Computed values

We ran PBEsol on the (11-20) surface of Ni2Co4Ir in R3m, No. 160 (6.3 Å thick layer) and found that its net spin moment is 1.22 μB per atom.

We ran PBEsol on the (11-20) surface of HNiOCl in P6_3mc, No. 186 (8.3 Å thick layer) and found that its net spin moment is 0.50 μB per atom.

We ran vdW-DF2 on ErCoSi2 in Cmcm and found that its net spin moment is 0.66 μB per atom.

We ran WC on the (010) surface of Cu3Co in C2/m, No. 12 (7.4 Å thick layer) and found that its net spin moment is 0.39 μB per atom.

When InMnLa3S7 in P6_3, No. 173 is calculated with PBEsol (remark: not the ground state), the net spin moment is 0.42 μB per atom.

When CoCr8 in I4/mmm, No. 139 is calculated with r2SCAN, the net spin moment is 0.36 μB per atom.

We ran r2SCAN on the (10-11) surface of Al2Fe5 in R-3m, No. 166 (10.2 Å thick layer) and found that its net spin moment is 1.73 μB per atom.

When Ga2Co3Mn in Cmmm, No. 65 is calculated with HSE06 (remark: doubtful: the cells may be in different spin or electronic states, so their differences needn't come from the stated change), the net spin moment is 1.11 μB per atom.

When the (100) surface of CuCeOTe in P4/nmm, No. 129 (12.1 Å thick layer) is calculated with PBEsol, the net spin moment is 0.25 μB per atom.

We ran r2SCAN on the (10-10) surface of Co5Ir in P-62m, No. 189 (3.8 Å thick layer) and found that its net spin moment is 1.86 μB per atom.

We ran PBEsol on the (100) surface of MnIn2TeO8 in Cmmm, No. 65 (9.9 Å thick layer) and found that its net spin moment is 0.14 μB per atom.

We ran PBEsol on the (100) surface of Co2Ni3Al2 in C2/m (3.7 Å film) and found that its net spin moment is 0.55 μB per atom.